r2SCAN gives a Sn atom occupying a Hf lattice site neighboring a Sc atom occupying a Hf lattice site in monoclinic HfO2 (charge -1, atom: Sc with 7 O at 2.06 to 2.33 Å, part of the defect) a Sc Bader charge q (ground state) of 2.11 e.